Computed values

r2SCAN gives CuAl<sub>2</sub>O<sub>4</sub> (copper aluminate) (Fd-3m, No. 227) (uniaxially strained by -1% along [001]) a net spin moment of 0.14 Bohr magnetons per atom.
mBEEF gives Ta<sub>7</sub>Co (Pm-3, No. 200) a computed bandgap energy of 0.00 eV.
MACE-MPA-0 (machine-learned potential) gives CaGa2GeO6 (R-3) (remark: without LO-TO splitting) a top zone-centre optical mode of 598 cm⁻¹.
HISS predicts that Pt2AgIn4 (R-3m) has a computed bandgap energy of 0.00 eV.
PBEsol+SOC predicts that RbCr<sub>5</sub>S<sub>8</sub> (C2/m, No. 12) ((001) biaxial strain, ε = +1.5%) has a net spin moment of 1.07 Bohr magnetons per atom.
rev-vdW-DF2 predicts that InPS (C2/m, No. 12) has a Θ<sub>D</sub> (elastic) of 197.4 K.
r2SCAN predicts that graţianite (MnBi<sub>2</sub>S<sub>4</sub>) (in the ferromagnetic phase) has a lattice parameter along the a axis of 12.71 angstrom, a b-axis lattice constant of 3.920 angstrom, a c-axis length of 14.89 angstrom, a theoretical density of 5.940 g/cc, an avg. NN distance r<sub>NN</sub> of 2.592 angstrom and a lattice angle β of the conventional cell of 115.0 deg.
PBEsol predicts that Cd<sub>5</sub>Mg<sub>3</sub>Se<sub>6</sub>Te<sub>2</sub> (R3m, No. 160) has a formation energy per atom of -0.74 eV atom⁻¹.
r2SCAN-L gives Hf<sub>2</sub>ReRh (P4/mmm, No. 123) a formation energy per atom of -0.74 eV atom⁻¹.
PBEsol gives IrPt<sub>4</sub>Ni<sub>3</sub> (I4/mmm, No. 139) a formation energy per atom of -0.03 eV atom⁻¹.
PBEsol gives MgTlO6I (P312) a V/N of 12.2 Å^3/atom.
r2SCAN predicts that In4AlP3SbAs (Cm) (P1 order with 67% unlike pairs) has a formation energy per atom of -0.36 eV atom⁻¹.
LDA predicts that ordered FeAl<sub>1.5</sub>Ga<sub>0.5</sub> (Fd-3m, No. 227) has a computed bandgap energy of 0.00 eV.
HSE06 gives AgAu<sub>3</sub>In<sub>4</sub>O<sub>8</sub> (Imm2, No. 44) a computed bandgap energy of 1.03 eV.
Tersoff (force field) gives 87R-silicon carbide ((0001) biaxial strain, ε = +0.8%) a strain energy of 2.406 meV atom⁻¹ and a mean in-plane stress (negative in compression) of 4.593 GPa.
LDA predicts that PbCd<sub>2</sub>ZnSe<sub>4</sub> (P1, No. 1) (P1-ordered, unlike-pair fraction 58%) (remark: doubtful: it includes the strain energy of another functional's geometry) has a formation energy per atom of -0.45 eV atom⁻¹.
HSE06 gives SrIr<sub>2</sub>O<sub>6</sub> (P-31m, No. 162) (uniaxially strained by +0.75% along [0001]) a computed bandgap energy of 0.00 eV.
PBEsol+SOC gives MnPt<sub>4</sub>Zn (P4/mmm, No. 123) (remark: not the ground state) a net spin moment of 0.65 Bohr magnetons per atom.
PBEsol predicts that ScTaO<sub>4</sub> (scandium tantalate) (I4<sub>1</sub>/a, No. 88) (at 20 GPa) has an average electron effective mass of 1.75 m0.
PBEsol gives Sr3NiO4 (R-3c) (on the lattice of Ba3NiO4) a highest spin magnetic moment among all atomic sites of 1.281 μ_B.
optPBE-vdW gives HgMg<sub>2</sub>Zn<sub>2</sub>SeTe<sub>4</sub> (Cm, No. 8) (remark: doubtful: it includes the strain energy of another functional's geometry) a formation energy per atom of -0.60 eV atom⁻¹.
r2SCAN gives CsTlTcFCl<sub>5</sub> (P4mm, No. 99) a theoretical density of 4.275 g/cc, an avg. NN distance r<sub>NN</sub> of 2.502 angstrom, a lattice parameter along the a axis of 7.180 angstrom and a c-axis length of 9.515 angstrom.
r2SCAN gives ZrSnS4 (P-4m2) a computed E<sub>g</sub> (direct) of 1.287 eV.
PET-OMAD-S (machine-learned potential) gives GaAl<sub>6</sub>Sb<sub>4</sub>As<sub>3</sub> (R3m, No. 160) (+3% (0001) biaxial strain, out-of-plane dimension fixed) a strain energy of 18.70 meV atom⁻¹ and a mean in-plane stress (negative in compression) of 3.560 GPa.
PBEsol predicts that Ba<sub>3</sub>BiO (Pm-3m, No. 221) has an average DOS within approximately ±0.2 eV of the Fermi level of 0.513 states/eV per atom.
rVV10 predicts that HgSnBi<sub>2</sub> (P4/mmm, No. 123) (remark: doubtful: it relaxed to a cell whose proportions differ from the given one's by over 8%) has a V/N of 30.9 Å^3/atom.
HSE06 predicts that Al<sub>5</sub>Sc<sub>3</sub> (Cmmm, No. 65) has a Θ<sub>D</sub> (elastic) of 550.6 K.
BEEF-vdW gives Sr2AsBr (R-3m) a harmonic average of the effective mass of holes over crystal directions of 0.670 m0, a polycrystalline shear modulus in the Voigt-Reuss-Hill approximation of 17.05 GPa, a Hill Young's modulus E<sub>H</sub> of 42.15 GPa, an elastic stiffness constant C<sub>11</sub> of 56.72 GPa and an elastic stiffness constant C<sub>12</sub> of 15.98 GPa.
PBEsol predicts that MgK<sub>2</sub>SnS<sub>4</sub> (P-42m, No. 111) (with the lattice vectors of MgAg<sub>2</sub>SnS<sub>4</sub>) has an average electron effective mass of 0.33 m0.
r2SCAN predicts that Mg<sub>3</sub>HfRh<sub>8</sub> (P3m1, No. 156) has a lattice parameter along the a axis of 5.113 angstrom, a c-axis length of 8.376 angstrom, a theoretical density of 9.409 g/cc and an avg. NN distance r<sub>NN</sub> of 2.657 angstrom.
r2SCAN gives MgZn3S3Te (P3m1) (+2.25% shear strain between [0001] and [1-100]) an average electron effective mass of 0.21 m0.
PET-OMat-S (machine-learned potential) predicts that Ti<sub>3</sub>SnO<sub>8</sub> (P2, No. 3) (uniaxially strained by +1.5% along [100]) has a strain energy of 1.308 meV atom⁻¹ and a uniaxial stress (tension positive) of 2.578 GPa.